| Formula | Case | Theory | Remark | Distance from the attacked Zn to the leaving O [Å] | Distance from the attacked Zn to the molecule's N [Å] | Distance from the molecule's N to the transferred H [Å] | Distance from the leaving O to the transferred H [Å] |
|---|---|---|---|---|---|---|---|
| amorphous InGaZnO4 | reaction Zn-O + NH3 → Zn-NH2 + H-O of one molecule with one Zn-O bond, at one 1.97 Å bond picked as typical, with the attacked Zn bonded to 5 O, and the leaving O to 1 Zn and 3 In at angles of 92°, 115° and 139° to the bond, with the molecule beside it, before it reacts | r²SCAN+rVV10 | a learned potential made the glass; other bonds change too | 2.01 | 3.37 | 1.03 | 1.76 |